r²SCAN+rVV10 gives cubic SrF2 (space group Fm-3m) a ρ_calc of 4.36 g/cm^3, an energy relative to competing phases of -860 meV per atom and an E_coh of 5.52 eV per atom. As measured, it has a density of 4.24 g/cm³ (theoretical full density) and a cohesive energy of 5.29 eV per atom (fluorite).
r²SCAN+rVV10 predicts that Cu₄CdZnP₁₆ (space group P1̄, triclinic) has a V/N of 17.4 Å^3/atom.
rev-vdW-DF2 predicts that CsAu₄ (space group Fmmm, orthorhombic) has a V/N of 32.6 Å^3/atom.
r2SCAN predicts that V₂S₅ (vanadium pentasulfide) (space group P1, triclinic) (remark: the magnetic order is undecided) has a net magnetic moment μ of 0.21 μB per atom.
isotropic Eliashberg theory in PBEsol predicts that LiPd₃H₄ (space group Pbam, orthorhombic) has a superconducting critical temperature T_c from the isotropic Eliashberg equations of 11.3 K.
Boltzmann equation in r²SCAN+U predicts that MgFeTi4O10 (space group Amm2) has an off-diagonal share of the phonon thermal conductivity at 300 K in an r2SCAN+U BTE calculation of 9.79 % and a mean relative phonon linewidth at 300 K (BTE, r2SCAN+U) of 2.99 %.
r2SCAN gives the (001) surface of monoclinic Co4Al13 (space group C2/m) (no spin) a surface energy per unit area of 1.42 J/m2.
HSE06 with spin-orbit coupling predicts that Mg₂HgSe₃ (space group Cc, monoclinic) has a calculated VBM–CBM gap of 2.09 eV.